Mg7CuO8 (space group P4/mmm) was studied in MACE-MPA-0 (machine-learned potential), where its bulk elastic modulus equals 156 GPa.

ordered PbCd₂S₀.₅Se₂.₅ (space group P3m1) was studied in r2SCAN meta-GGA, where its harmonic mean of the directional hole effective masses equals 1.337 m0.